r2SCAN+D3(BJ) predicts that GeN4SiSr2 (I-4) has a formation energy of -1.09 eV per atom.
HSE06 predicts that AlAuBa2 (Amm2) has a formation energy of -0.44 eV per atom.
r²SCAN predicts that AgCdCuGeS4 (I-4) has a formation energy of -0.50 eV per atom.
PBEsol predicts that Ag4InSr (F-43m) has a formation energy of -0.22 eV per atom.
PET-MAD-S 1.6 (machine-learned potential) gives CuRu2Zn (P4mm) a formation energy of 0.04 eV per atom.
r2SCAN+D3(BJ)-ATM predicts that S3Se2TeZr3 (Cm) has a formation energy of -1.63 eV per atom.
AM05 predicts that AlB3PAs3 (Pm) has a formation energy of 0.04 eV per atom.
PBEsol predicts that CaAl2Te4 (I422) has a formation energy of -0.74 eV per atom.
HSE06 gives C4Mo7Nb (P3m1) a formation energy of -0.17 eV per atom.
MS-B86bl gives SnZn2 (Fm-3m) a formation energy of 0.14 eV per atom.
As measured, V2C (phase not stated) has a formation enthalpy of -147.4 kJ/mol. r²SCAN predicts that V2C (P-31m) has a formation energy of -0.60 eV per atom.
PBEsol gives Cs2TeCl4I2 (I4/m) a formation energy of -1.27 eV per atom.
HSE06 gives CdMgSb4Sn2 (I-4) a formation energy of -0.16 eV per atom.
SCAN+rVV10 gives MoNiRu (P-6m2) a formation energy of 0.20 eV per atom.
PET-OMAD-S (machine-learned potential) gives Mg2YZn4 (I4/mmm) a formation energy of -0.24 eV per atom.
r2SCAN+rVV10 predicts that B2CLaRh2 (I4/mmm) has a formation energy of -0.68 eV per atom.